Computed values

Formula	Symmetry	Case	Method	Valence band maximum below the vacuum level [eV]
ZnGeSb2	Pna21	(120) surface	r2SCAN+rVV10	4.58
(110) SnSrNa2Se4 surface	I-42m	-	r2SCAN+rVV10	4.70
(01-12) MnCN2 surface	R-3m	-	r2SCAN meta-GGA	4.40
Ca2Ru3O8	C2/m	(111) surface	r2SCAN meta-GGA	5.14
Be2PN3	Cmc21	(100) surface	r2SCAN meta-GGA	6.45
(010) VZnS3 surface	C2221	-	r2SCAN+rVV10	5.96
(010) TiRbTe2 surface	C2/c	-	r2SCAN meta-GGA	4.09
FeAlRh2O6	Pmma	(011) surface	r2SCAN+U	6.03
BiSiTe3	R-3	(0001) surface	r2SCAN+rVV10	5.29
(01-18) GaCuLa2O6 surface	R32	-	r2SCAN+U	6.26
(110) MoLa2O6 surface	P21/c	-	r2SCAN meta-GGA	6.33
(001) stannite ZnCu2SiS4 surface	-	-	r2SCAN meta-GGA	4.91